First-principles data

Within HSE06+SOC, electrons in SeTe2 in #160 is found to have a Seebeck coefficient S at T = 300 K and doping concentration 1e+18 cm⁻³ of -276 μV/K, a Seebeck coefficient S at T = 300 K and doping concentration 1e+19 cm⁻³ of -112 μV/K and a Seebeck coefficient S at T = 300 K and doping concentration 1e+20 cm⁻³ of -91 μV/K.
Ba2BiO6V in #36 was studied in DFT (r2SCAN), where its NLO coefficient d_powder equals 1.30 pm/V, its largest nonlinear optical coefficient d with fundamental and second harmonic polarised in the same direction equals 2.09 pm/V and its Miller's ratio equals 0.073 pm/V.